SnCd2F6 [P-31m, no. 162] by HSE06 hybrid DFT => calculated band-gap energy 3.51 eV
ZnPtSc [Pnma, no. 62] by r2SCAN meta-GGA => calculated band-gap energy 0.00 eV
AlAsO4 [R32, no. 155] by r2SCAN meta-GGA => calculated band-gap energy 4.00 eV
PtPbS2 [P4bm, no. 100] by DFT (PBEsol) => calculated band-gap energy 0.00 eV
CuCaSi [P6_3/mmc, no. 194] by r2SCAN meta-GGA => calculated band-gap energy 0.00 eV
Be3K2S4 [Ibam, no. 72] by HSE06 hybrid DFT => calculated band-gap energy 4.51 eV
CuI [P42/mnm] by r2SCAN+rVV10 => calculated band-gap energy 1.59 eV; vs experiment: CuI (zincblende, F-43m): band gap 3.1 eV
Sc2CuTlSe4 [R3m, no. 160] by r2SCANh => calculated band-gap energy 1.41 eV
La2C2Te [Cmcm, no. 63] by HSE06 hybrid DFT => calculated band-gap energy 0.00 eV
GaNdSrO4 [I4mm, no. 107] by GW (G0W0 from r2SCAN) (remark: 4f levels left out) => calculated band-gap energy 5.71 eV
Ca3O4H2 [R-3m, no. 166] by DD-r2SCANH => calculated band-gap energy 7.54 eV
Ni2Ta9S6 [P-62m] by r2SCAN meta-GGA => calculated band-gap energy 0.00 eV
Ca2Li2O3 [Immm, no. 71] by r2SCAN meta-GGA => calculated band-gap energy 4.54 eV
orthorhombic GeS [Pnma] by HSE06+D3 => calculated band-gap energy 1.77 eV; vs experiment: band gap 1.77 eV (298 K)
H2Si2O3 [P321, no. 150] by DD-r2SCANH => calculated band-gap energy 10.88 eV
CuBi2KS4 [Cmc2_1, no. 36] by DFT (PBEsol) => calculated band-gap energy 0.59 eV
Zr(HPO3)2 [P-3] by DD-r2SCANH with spin-orbit coupling => calculated band-gap energy 8.17 eV
CoFeYSi2 [I-4m2, no. 119] by r2SCAN meta-GGA => calculated band-gap energy 0.00 eV
L12 Ir3V by DFT (PBE) => calculated band-gap energy 0.00 eV
sulvanite Cu3NbS4 [P-43m] by HSE06+D3 => calculated band-gap energy 2.64 eV
PdCa2H4 [I4/mmm, no. 139] by HSE06 hybrid DFT => calculated band-gap energy 0.61 eV
NbAgS2 [P6_3/mmc, no. 194] by r2SCAN+rVV10 => calculated band-gap energy 0.00 eV
La2ZnO4 [I4/mmm] by HSE06 hybrid DFT => calculated band-gap energy 2.12 eV
Ba2PtTiO6 [Fm-3m] by HSE06 hybrid DFT => calculated band-gap energy 2.48 eV